Calculated properties

Q: What does r2SCAN give for Be1 N2 W1 [R3m]?
A: The V/N is 8.9 Å^3/atom.

Task: estimate the r2SCAN result for Cd1 H2 O4 Sn1 [Cm].
Answer: E_f -1.38 eV per atom

Q: What does learned potential, on a structure that it relaxed and DFT didn't give for the (110) surface of Au2TlP2 [Cmcm] (slab: large)?
A: The H adsorption energy from a machine-learned potential (geometry optimized with that potential, not DFT) is -0.12 eV, the E_ads of CO (MLIP energy and geometry, no DFT relaxation) is -0.18 eV and the machine-learning force field (MLFF) ΔE_ads(H) − ΔE_ads(CO) after MLFF relaxation with no DFT refinement is 0.05 eV.

Q: What does HSE06 give for Ag1 In1 S4 Zn2 [Pc]?
A: The V/N is 22.2 Å^3/atom.

Q: What does r2SCAN give for Al1 Mg3 O16 V8 [P-4m2]?
A: The bulk modulus B_0 is 185 GPa.

Q: What does PBEsol give for Ni1 O1 Th1 [Cmcm]?
A: The net spin moment is 0.00 μ_B/atom.

Q: What does r2SCAN+rVV10 give for SnH6C2P2O6 [P6_3]?
A: The interlayer sliding barrier is 0.11 meV/Å² and the interlayer sliding barrier (at the harder gap if there are two) is 0.11 meV/Å².

Task: estimate the r2SCAN+D4 result for Sb1 Se4 Te1 [P2/m].
Answer: ρ_calc 5.76 g/cm³, decomposition energy (negative if stable) 44 meV atom⁻¹ and DOS at the Fermi level 0.40 per eV per atom

Task: estimate the B3LYP result for Cu15 I1 O24 Si8 [P1].
Answer: V/N 13.9 Å^3/atom

Q: What does r2SCAN give for Ho1 Pd2 Sn1 (331) [Fm-3m]?
A: The work function φ is 4.02 eV.

Task: estimate the r2SCAN+rVV10 result for ordered Sr0.5Ca0.5HfO3 [R3].
Answer: bulk modulus B_0 167 GPa

Q: What does r2SCAN+rVV10 give for Cu1 In1 S1 Se2 Zr1 (0001) [P-3m1]?
A: The surface energy γ is 0.16 J m⁻².

Q: What does r2SCAN+U give for Cr1 O6 Ta1 Ti1 [P4_2nm]?
A: The E_f is -3.02 eV per atom.

Q: What does PBEsol give for Ir2 Pt1 Ti2 Zn1 (310) [C2/m]?
A: The work function φ is 4.67 eV.

Task: estimate the r2SCAN result for As7 O20 P1 [P1].
Answer: theoretical E_gap 2.16 eV

Task: estimate the the study of adsorption in HSE06 (starting from r2SCAN's structures) result for Mg3 N4 Ti2 (0001) [P-3m1].
Answer: chlorine adsorption energy calculated with the HSE06 hybrid functional -1.97 eV, OH adsorption energy (HSE06) -2.03 eV and HSE06 adsorption energy of Cl relative to that of OH 0.05 eV

Task: estimate the r2SCAN result for Bi1 Cu1 S2 (11-20) [P3m1].
Answer: surface energy γ 0.35 J m⁻²

Task: estimate the HSE06 result for B6 In5 O18 Os1 [P321].
Answer: theoretical E_gap 2.17 eV

Task: estimate the r2SCAN result for Ba2 Ir1 Si3 [P6/mmm].
Answer: bulk modulus B_0 61 GPa

Q: What does r2SCAN give for AgTcO3 [R-3c]?
A: The ρ_calc is 7.45 g/cm³, the decomposition energy (negative if stable) is 135 meV atom⁻¹, the cohesive energy is 4.63 eV per atom and the DOS at the Fermi level is 0.34 per eV per atom.

Task: estimate the r2SCAN result for nickel aluminate (NiAl2O4) [Imma].
Answer: ρ_calc 4.53 g/cm³, decomposition energy (negative if stable) 19 meV atom⁻¹ and cohesive energy 6.00 eV per atom
Experiment gives NiAl2O4 (Fd-3m) a density of 4.45 g/cm³ (293 K).

Task: estimate the r2SCAN+rVV10 result for neutral V_Se in ordered CdSe0.75S0.25 [Pmn2_1].
Answer: ΔM_tot per vacancy 0.00 Bohr magnetons

Task: estimate the r2SCAN result for Ba1 Pt1 Sb1 [I4_1md].
Answer: V/N 29.2 Å^3/atom

Q: What does r2SCAN give for Ni6 Sb1 W1 (0001) [P-3m1] (slab: large)?
A: The adsorption energy E_ads of H at the r2SCAN level is -0.46 eV, the adsorption energy E_ads of Cl at the r2SCAN level is -1.00 eV and the E_ads(H) − E_ads(Cl) (r2SCAN) is 0.54 eV.

Q: What does r2SCAN give for the (01-12) surface of LiZnCl3 [R-3]?
A: The surface energy γ is 0.15 J m⁻².

Task: estimate the r2SCAN result for Ca3 O4 Zr4 [P-3m1].
Answer: G-modulus 65 GPa and Young modulus 165 GPa

Task: estimate the r2SCAN result for Al4 Ba1 C1 Mg1 Se6 (331) [F-43m] (remark: may be polar).
Answer: surface energy γ 0.80 J m⁻²

Task: estimate the r2SCAN result for a neutral Ga vacancy in Sc8Ag4Ga3Sn [P4/mmm] (Ga-rich).
Answer: E_f 2.03 eV

Task: estimate the r2SCAN result for Mo2 Sc1 Tc2 Ti2 (11-23) [R-3m].
Answer: surface energy γ 2.55 J m⁻²

Q: What does HSE06 give for Ba3 O4 Pt1 [I4/mmm]?
A: The theoretical E_g^dir is 3.07 eV and the theoretical band-gap energy (incl. SOC) is 2.89 eV.

Q: What does r2SCAN give for Si2 Tc1 Y1 [Cmcm] (elements: metals)?
A: The minimum swap energy ΔE_swap over pairs of unlike atoms is 1.20 eV.

Task: estimate the r2SCAN result for CoNi3 [Cmmm].
Answer: bulk modulus B_0 219 GPa